DFT results

ordered Hg$_{0.5}$Zn$_{0.5}$Se (No. 122), point defect Ni$_{Zn}$, under the most favorable growth conditions for the defect by r2SCAN+rVV10 with HSE06 band edges -> formation energy (E$_F$ = E$_g$/2) 0.48 eV